r²SCAN predicts that Cs3YBr6 (P21/c) has a density of 3.63 g/cm³, an energy above competing phases of 24 meV/atom and a cohesive energy of 3.55 eV/atom.
r²SCAN predicts that Al2AsTe (R-3m) has a density of 3.81 g/cm³, an energy above competing phases of 41 meV/atom and a cohesive energy of 3.59 eV/atom.
r²SCAN gives Nb2ZnC (P63/mmc) a density of 7.52 g/cm³, a cohesive energy of 5.92 eV/atom and a states at Fermi level of 0.30 per eV per atom.
r²SCAN predicts that CaMg2Ni9 (R-3m) has a density of 6.54 g/cm³, an energy above competing phases of -4 meV/atom, a cohesive energy of 4.07 eV/atom and a states at Fermi level of 0.75 per eV per atom.